At the PBEsol on HSE06 bands + spin-orbit coupling level, zinc-blende BeS (space group F-43m) (+0.75% biaxial strain in the (110) plane) shows a μ<sub>n</sub> (directional avg., T = 300 K) of 473.1 cm²/(V s), an electron mobility at 300 K averaged over directions in the strained plane of 494.6 cm²/(V s), a cross-plane electron mobility (normal to the strained plane, 300 K) of 430.1 cm²/(V s), a p-type carrier mobility at 300 K (orientational average) of 163.2 cm²/(V s), a mean in-plane hole mobility at 300 K (plane of strain) of 103.8 cm²/(V s) and a mobility of holes along the normal to the strained plane at T = 300 K of 282.0 cm²/(V s).

At the rev-vdW-DF2 level, galena (lead sulphide) shows a theoretical bandgap of 0.5 eV. Experiment gives it a band gap of 0.4 eV (bulk).

According to TASK, NaTl2GaF6 (space group P-3m1) has a theoretical direct gap E<sub>g</sub>,dir of 7.279 eV.

According to r2SCAN, Ge2STe (space group I-42d) has a volume of 26 Å^3/atom.

At the PBEsol level, ScSb2InO6 (space group R3) shows a total (electronic + ionic) dielectric constant of 13.

At the mBEEF level, Co<sub>3</sub>NiMn<sub>4</sub> (space group Im-3m) (remark: doubtful: it includes the strain energy of another functional's geometry) shows a formation enthalpy of -0.2 eV per atom.

At the HSE06 level, full-Heusler ScCo<sub>2</sub>Sn (-1.5% biaxial strain parallel to (001)) (remark: doubtful) shows a minimum optical phonon frequency ω<sub>min</sub> at the Γ point (imaginary modes negative) of 150.1 cm-1.

At the r2SCAN level, MgCd2Se3 (space group Cmc21) (+2% biaxial strain in the (001) plane) shows a theoretical direct gap E<sub>g</sub>,dir of 1.698 eV.

According to r2SCAN+D4, Al<sub>2</sub>Se<sub>5</sub> (space group I4/m) (ε = +2% along [100], all other strain components zero) has a theoretical bandgap of 1.8 eV.

According to r2SCAN, Al<sub>6</sub>PAs<sub>2</sub>Sb<sub>3</sub> (space group P3m1) (remark: without LO-TO splitting) has a maximum zone-center phonon frequency (no LO-TO splitting) of 426 cm-1.

At the HSE06 level, TiPd<sub>7</sub> (space group I4/mmm) (-1.2% biaxial strain parallel to (100)) shows a theoretical bandgap of 0.0 eV.

At the rVV10 level, ZrSnSe<sub>4</sub> (space group P2/m) shows a formation enthalpy of -0.8 eV per atom.

At the MACE-MPA-0+D3(BJ) (machine-learned potential) level, LiNbOsSi (space group F-43m) (remark: without LO-TO splitting) shows a maximum zone-center phonon frequency (no LO-TO splitting) of 512 cm-1.

According to PBEsol, Ru<sub>7</sub>Al (space group Fm-3m) (remark: without LO-TO splitting) has a maximum zone-center phonon frequency (no LO-TO splitting) of 320 cm-1.

At the r2SCAN level, Sb<sub>2</sub>Ga<sub>2</sub>AlN<sub>5</sub> (space group R3m) shows a mass per unit volume of 5.446 g/cm^3, an avg. NN distance r<sub>NN</sub> of 1.984 Å, a lattice parameter a of 3.206 Å, a unit-cell parameter c of 49.32 Å and an average distance from the Sb site to its 4 nearest neighbors of 2.416 Å.

According to PET-MAD-S 1.6+D3(BJ) (machine-learned potential), ordered ZnS<sub>0.25</sub>Se<sub>0.75</sub> (space group P-43m) (P = 2 GPa) has an isotropic average of the lattice thermal conductivity tensor at 300 K of 19.83 W/m·K and an average lattice thermal conductivity of the isotopically pure crystal at 300 K of 20.69 W/m·K.

At the LDA level, CaMg<sub>5</sub>As<sub>4</sub> (space group P-3m1) (under biaxial strain of -4.5% in the (10-10) plane, other dimensions fixed) shows a theoretical direct gap E<sub>g</sub>,dir of 1.543 eV.

According to HSE06, ordered CuS<sub>0.5</sub>Te<sub>0.5</sub> (space group R3m) (remark: doubtful: it relaxed to a cell whose proportions differ from the given one's by over 8%) has a theoretical bandgap of 0.0 eV.

At the r2SCAN level, In<sub>3</sub>BiSb<sub>4</sub>O<sub>12</sub> (space group P1) shows a mass per unit volume of 5.714 g/cm^3, an avg. NN distance r<sub>NN</sub> of 2.016 Å, a b-axis length of 5.734 Å, a unit-cell parameter c of 11.32 Å, an average distance from Bi to its 5 nearest neighbors of 2.285 Å and an average distance from In to its 5 nearest neighbors of 2.124 Å.

According to PBEsol, Sr<sub>2</sub>CuAgAl<sub>4</sub>Si<sub>2</sub> (space group C2) (remark: doubtful: it relaxed to a cell whose proportions differ from the given one's by over 8%) has a volume of 20 Å^3/atom.

According to PBEsol+DMFT, D03 Fe<sub>3</sub>Ga has a largest screened d-shell local moment in the paramagnetic phase of 2.352 μB and a largest unscreened (instantaneous) d-shell local moment of 2.629 μB.

At the PET-OMat-S (machine-learned potential) level, Ta<sub>10</sub>ZrV (space group C2/m) shows an isotropic shear modulus μ (Hill approximation) of 28.71 GPa, a Young's modulus (Voigt–Reuss–Hill average) of 81.56 GPa, a highest Gamma-point phonon wavenumber of the calculated cell of 182.9 cm-1, an E<sub>mix</sub> (ref. Ta<sub>5</sub>V and Ta<sub>5</sub>Zr, both Cmmm) of 16.70 meV per atom, a ν<sub>H</sub> of 0.420 and a polycrystalline longitudinal sound velocity of 3.752 km/s.

According to r2SCAN, Ti<sub>2</sub>NbSi<sub>2</sub> (space group P4/mbm) (uniaxial [110] strain of -3%) has an average Poisson strain of 0.936 %.

At the PBEsol level, CdAg<sub>6</sub>Al (space group P4/mmm) shows a formation enthalpy of -0.1 eV per atom.